Formula, Symmetry, System, Method, Remark, Result
bare Cu₂O(111) surface, -, "surface O atom (bonded to 3 Cu, and to C of the adsorbate; 0.2 Å below the adsorbate-free surface's top heavy atom) beside intact adsorbed hexafluoroacetylacetone (enol), adsorption density 0.81 nm⁻²", r²SCAN on r²SCAN+rVV10 geometries, "another termination may be more stable; the surface is metastable, as it has a lower form; includes a rearrangement of the slab; at best metastable, as a reacted form is lower", "ground-state q_Bader(O) -1.08 e; net Bader charge of the core-ionized oxygen atom, core-hole charge included -0.71 e"
Al₂AsSb, P-4m2, "nickel-for-aluminum substitution (Ni_Al), alloy with an ordered atomic arrangement", HSE06, this method missed its lab check, q_max (stable charge states) 0.00 e; lowest stable net charge -1 e
the reaction Al(CH3)3* → Al(CH3)2* + CH3* on Al-terminated Al3Ti(110) precovered with 15.0 F per nm², -, 1.4 nm² cell, harmonic transition-state theory on RPBE//rev-vdW-DF2, the layer has a lower arrangement that the search missed; the saddle has no imaginary mode on a rigid slab; the surface itself rearranges; may include a further rebuilding of the surface; any barrier to entering the layer is left out; the saddle is mainly another motion than the bond's breaking, "common logarithm of the reaction probability per surface collision from the gas phase at 300 °C, layer blocking not included -12.2"
bare rutile-phase TiO₂(110) slab, -, "etch step *Ti + *OH + HF(g) → *Ti-F + H2O(g) (HF turning OH into H2O; once the site has reacted with 1 HF), lateral cell area of 1.15 nm²", ωB97M-V//r²SCAN+rVV10, not checked against measurements; a better way to the gas may need less; sensitive to the slab's thickness, desorption energy of the gaseous reaction product 1.75 eV
the reaction W(CO)6(g) + 3 O2(g) → W(s) + 6 CO2(g), -, -, RPBE//rev-vdW-DF2, "this method missed its lab check, putting depositions too far uphill", "electronic energy change of the reaction, ΔE -13.95 eV; Gibbs reaction energy at 200 °C, all gases at 1 bar each -14.63 eV; Gibbs reaction energy at 300 °C, all gases at 1 bar each -14.80 eV; Gibbs reaction energy at 400 °C, all gases at 1 bar each -14.97 eV"
Ge dangling-bond centre with two Ge and one Si neighbours near the interface of SiO₂ and relaxed Si₀.₂₅Ge₀.₇₅(001), -, "0.5 Å into the Si0.25Ge0.75 from interface 2, total charge 0, reaction: Ge• + HF → Ge-F + H", r²SCAN+rVV10, one path at one site in one model; not checked against measurements, relative energy of the initial state (zero: separated neutral dangling bond and HF gas molecule) -0.40 eV; final-state energy relative to the isolated neutral dangling bond and gas-phase HF 1.01 eV; reaction energy for infinitely separated reactants and products 1.15 eV
c-indium(III) oxide, -, "rhodium-for-indium substitution (Rh_In), at the In site with 6 O neighbors (average distance 2.18 Å), spin moment 2 μB in the +2 charge state and 1 μB in the +1 charge state", r2SCAN, such energies were too low in their lab check, "vertical PL energy, conduction band electron captured by the defect at q = +2 0.96 eV"
non-crystalline In-Ga oxide of metal composition In:Ga = 2:1, -, "O atom (of a hydroxyl; neighbours Ga at 1.90 Å (which has 5 O), In at 2.19 Å (5 O); H at 0.981 Å; 0.98 Å from the defect) at interstitial H (charge -1; as a hydroxyl; nearest metals Ga at 2.3 Å, Ga at 2.4 Å, In at 2.6 Å, In at 2.8 Å and Ga at 3.0 Å)", r2SCAN, "not checked against measurements; a learned potential made the glass; it may ionize in a larger cell; metals trap two of the electrons, and in HSE06 such forms are almost never as stable as charge +1; includes a lasting rearrangement of the glass; without the cell's charged background, about 0.2 eV higher per unit of positive charge; with the core hole its sign may differ", initial-state O 1s core-level binding energy shift relative to the O average in the defect-free film -0.40 eV; initial-state oxygen 1s core-electron binding energy minus that of the same atom without the defect -0.15 eV
SiH2I2 adsorbed on Si-terminated PtSi(011) (axes b < a < c) precovered with 4.4 PF3 per nm², -, simulation cell of 1.58 nm² in the surface plane, rev-vdW-DF2, this method missed its lab check on clean surfaces; the layer has a lower arrangement that the search missed; the search may have missed a lower arrangement of the layer; it binds differently on the clean surface, change in E_ads with respect to the pristine surface (positive = less strongly bound) 0.07 eV
gas-phase dissociative ionization e⁻ + RhCp(OH2) → RhCp + H2O⁺ + 2 e⁻, -, -, CCSD(T)//ωB97X-D3(BJ), not checked against measurements, thermodynamic threshold energy at 0 K 13.18 eV
non-crystalline In–Ga–Zn oxide with [In]:[Ga]:[Zn] = 10:1:1, -, "In atom (bonded to 6 O at 2.11 to 2.41 Å), melt-quench model no. 6, without defects", r2SCAN, "such values missed their lab check, which had only other elements; a learned potential made the glass", ¹¹⁵In NQCC (C_Q) 336 MHz; ηQ 0.61
monoclinic HfO₂(001) film on an amorphous SiO₂ substrate, -, Si atom (bonded to 1 H at 1.46 Å and 3 O at 1.60 to 1.64 Å; bonded to the added H; 1.8 Å into the amorphous SiO2 from the interface) at interstitial H (charge -1; 3.1 Å into the amorphous SiO2 from the interface) in a stack, r²SCAN ΔSCF on HSE06 geometries, atoms' shifts narrowly missed their lab check; one small model of the interface; the frozen core made Si's shifts 12% too large in test molecules, Si 2p core-level shift with respect to the mean binding energy in the interior of a-SiO₂ without the defect -1.28 eV